Computed values

rhombohedral InSZr2 (space group R3m)
functional: PET-MAD-S 1.6 (machine-learned potential)
remark: doubtful: it relaxed to a cell whose proportions differ from the given one's by over 8%
enthalpy of formation: -1.07 eV/atom

monoclinic AgCsRbSb (space group P21/m)
functional: PBEsol
enthalpy of formation: -0.37 eV/atom

hexagonal ordered Sc2Al0.5Ga0.5N (space group P-6m2)
functional: optB86b-vdW
enthalpy of formation: -1.30 eV/atom

orthorhombic Ag2Cu3Sr (space group Imm2)
functional: r2SCAN+SOC
enthalpy of formation: 0.06 eV/atom

orthorhombic Ge2HfO8Si (space group Cmmm)
functional: LDA
remark: doubtful: it includes the strain energy of another functional's geometry
enthalpy of formation: -2.72 eV/atom

rhombohedral AgCa2Pd3 (space group R-3m)
functional: LDA
enthalpy of formation: -0.64 eV/atom

TeOH2 (space group Pca21)
functional: rVV10
enthalpy of formation: -0.10 eV/atom

monoclinic AcLaNa2Se4 (space group P2/m)
functional: r2SCAN
enthalpy of formation: -2.02 eV/atom

rhombohedral AlCaGePd (space group R3m)
functional: rVV10
enthalpy of formation: -0.59 eV/atom

rhombohedral C3Si5 (space group R3m)
functional: HSE06
enthalpy of formation: 0.24 eV/atom

cubic Al8NiPt3 (space group Pm-3m)
functional: r2SCAN+rVV10
enthalpy of formation: -0.80 eV/atom

tetragonal Ba2HfS4 (space group I4/mmm)
functional: r2SCAN
enthalpy of formation: -2.26 eV/atom

trigonal PtS2SnTe2 (space group P3m1)
functional: r2SCAN+D3(BJ)
enthalpy of formation: -0.46 eV/atom

rhombohedral ordered In0.5Al1.5NSb (space group R3m)
functional: r2SCAN+rVV10
remark: doubtful: it includes the strain energy of another functional's geometry
enthalpy of formation: -0.16 eV/atom

InGa2Al3As6 (space group Pmm2)
functional: AM05
remark: doubtful: it includes the strain energy of another functional's geometry
enthalpy of formation: -0.33 eV/atom

MnCoPtAl (space group F-43m)
functional: r2SCAN
enthalpy of formation: -0.73 eV/atom

rhombohedral ordered In0.2Ga0.8P0.8Sb0.2 (space group R3m)
functional: HSE06
remark: doubtful: it includes the strain energy of another functional's geometry
enthalpy of formation: -0.38 eV/atom

SrY3Zn2 (space group P4/mmm)
functional: PET-OMAD-S (machine-learned potential)
enthalpy of formation: -0.17 eV/atom

AlB2-type B2Hf (space group P6/mmm)
functional: rMS-RPBEl
enthalpy of formation: -1.04 eV/atom
experiment: formation enthalpy -336.6 kJ/mol (hexagonal, 298 K)

trigonal C4SiTaTi2 (space group P3m1)
functional: r2SCAN
enthalpy of formation: -0.24 eV/atom

tetragonal CoIrPt8 (space group P4/m)
functional: HSE06
remark: doubtful
enthalpy of formation: -0.13 eV/atom

tetragonal S4SbSc4 (space group I4/m)
functional: SevenNet-0 (machine-learned potential)
enthalpy of formation: -1.73 eV/atom

monoclinic F3KSn (space group P21/m)
functional: PET-MAD-S 1.6+D3(BJ) (machine-learned potential)
enthalpy of formation: -2.74 eV/atom

triclinic Cl2Se2Ti (space group P-1)
functional: rVV10
enthalpy of formation: -1.17 eV/atom